Computed values

Within ωB97M-V/SMD//B3LYP-D4, the second transition state in the aqueous oxidation of the Ge-Si bond of Ge(OSiH3)3-SiH3 (a cluster model of SiGe under its native oxide) by HO2⁻ (3 further explicit waters, etchant at 1 mol/L, multistep oxidation; at this point: Si-O forms and Ge-O breaks) is found to have a Ge(central)–Si(leaving) Wiberg index of 0.89, an IAO-derived charge of the germanium center of 1.28 e and an IAO charge on the leaving Si of 0.50 e.
the third transition state in the aqueous cleavage of the Ge-Si bond of GeF3-SiH3 (a cluster model of SiGe) by F⁻ (3 further explicit waters, etchant at 1 mol/L, associative path; at this point: Ge-Si breaks and 2 H transfers) was studied in ωB97M-V/SMD//B3LYP-D4, where its Ge(central)–Si(leaving) Wiberg index equals 0.17, its IAO-derived charge of the germanium center equals 1.83 e and its IAO charge on the leaving Si equals -0.02 e.
Within ωB97M-V/SMD//B3LYP-D4, the second transition state in the aqueous oxidation of the Ge-Si bond of GeH(OH)2-SiH3 (a cluster model of SiGe) by HO2⁻ (3 further explicit waters, etchant at 1 mol/L, multistep oxidation; at this point: Ge-O forms, Ge-Si breaks and O-O breaks) is found to have a Ge(central)–Si(leaving) Wiberg index of 0.39, an IAO-derived charge of the germanium center of 0.75 e, an IAO charge on the leaving Si of 0.84 e and a Ge-O WBO (bond being formed) of 0.18.
Within ωB97M-V/SMD//B3LYP-D4, the second transition structure along the aqueous reaction pathway for F⁻-mediated Ge–Si scission in SiGe modeled as a Ge(SiH3)(OH)2-SiH3 cluster (no further explicit waters, etchant at 1 mol/L, associative path; at this point: Ge-Si breaks) is found to have a Ge(central)–Si(leaving) Wiberg index of 0.07, an IAO-derived charge of the germanium center of 1.36 e and an IAO charge on the leaving Si of -0.30 e.
Within ωB97M-V/SMD//B3LYP-D4, the transition state in the aqueous cleavage of the Ge-Si bond of GeH2(SiH3)-SiH3 (a cluster model of SiGe) by water (helped by HF) (3 further explicit waters, etchant at 1 mol/L, direct path with no adduct; at this point: Si-F forms, Ge-O forms, Ge-Si breaks and H transfer) is found to have a Ge(central)–Si(leaving) Wiberg index of 0.17, an IAO-derived charge of the germanium center of 0.54 e, an IAO charge on the leaving Si of 0.02 e and a Ge-O WBO (bond being formed) of 0.49.
Within ωB97M-V/SMD//B3LYP-D4, the first transition state in the aqueous oxidation of the Ge-Si bond of Ge(OSiH3)2(SiH3)-SiH3 (a cluster model of SiGe under its native oxide) by HO2⁻ (3 further explicit waters, etchant at 1 mol/L, multistep oxidation; at this point: Si-O forms) is found to have a Ge(central)–Si(leaving) Wiberg index of 0.93, an IAO-derived charge of the germanium center of 0.81 e and an IAO charge on the leaving Si of 0.48 e.
the transition state in the aqueous cleavage of the Ge-Si bond of Ge(SiH3)3-SiH3 (a cluster model of SiGe) by HF (3 further explicit waters, etchant at 1 mol/L, direct path with no adduct; at this point: Ge-F forms, Ge-Si breaks and 4 H transfers) was studied in ωB97M-V/SMD//B3LYP-D4, where its Ge(central)–Si(leaving) Wiberg index equals 0.13, its IAO-derived charge of the germanium center equals 0.28 e, its IAO charge on the leaving Si equals -0.16 e and its Ge-F WBO (bond being formed) equals 0.48.
Within ωB97M-V/SMD//B3LYP-D4, the first activated complex formed when an aqueous HF2⁻ ion breaks the germanium–silicon bond of the SiGe model compound Ge(SiH3)(OH)2-SiH3 (4 further explicit waters, etchant at 1 mol/L, direct path with no adduct; at this point: Ge-F forms and Ge-Si breaks) is found to have a Ge(central)–Si(leaving) Wiberg index of 0.07, an IAO-derived charge of the germanium center of 1.33 e, an IAO charge on the leaving Si of -0.29 e and a Ge-F WBO (bond being formed) of 0.55.
the transition state in the aqueous oxidation of the Ge-Si bond of GeH2(SiH3)-SiH3 (a cluster model of SiGe) by H2O2 with HF (3 further explicit waters, etchant at 1 mol/L, its parts already together, one-step oxidation; at this point: Ge-O forms, Si-O forms, Ge-Si breaks, O-O breaks and 4 H transfers) was studied in ωB97M-V/SMD//B3LYP-D4, where its Ge(central)–Si(leaving) Wiberg index equals 0.79, its IAO-derived charge of the germanium center equals 0.01 e, its IAO charge on the leaving Si equals 0.62 e and its Ge-O WBO (bond being formed) equals 0.12.
Within ωB97M-V/SMD//B3LYP-D4, the first intermediate on the reaction path for Ge–Si cleavage by OH⁻(aq) in SiGe modeled as the GeHF2-SiH3 cluster (3 further explicit waters, etchant at 1 mol/L, associative path; at this point: adduct) is found to have a Ge(central)–Si(leaving) Wiberg index of 0.94, an IAO-derived charge of the germanium center of 1.08 e, an IAO charge on the leaving Si of 0.40 e and a Wiberg bond index of the newly formed Ge–O bond of 0.69.
Within ωB97M-V/SMD//B3LYP-D4, the first transition state in the aqueous oxidation of the Ge-Si bond of Ge(SiH3)(OH)2-SiH3 (a cluster model of SiGe) by H2O2 (2 further explicit waters, etchant at 1 mol/L, multistep oxidation; at this point: Si-O forms and 2 H transfers) is found to have a Ge(central)–Si(leaving) Wiberg index of 0.87, an IAO-derived charge of the germanium center of 0.79 e and an IAO charge on the leaving Si of 0.56 e.
Within ωB97M-V/SMD//B3LYP-D4, the first intermediate on the reaction path for Ge–Si cleavage by OH⁻(aq) in SiGe modeled as the Ge(SiH3)2F-SiH3 cluster (3 further explicit waters, etchant at 1 mol/L, associative path; at this point: adduct) is found to have a Ge(central)–Si(leaving) Wiberg index of 0.97, an IAO-derived charge of the germanium center of 0.34 e, an IAO charge on the leaving Si of 0.45 e and a Wiberg bond index of the newly formed Ge–O bond of 0.54.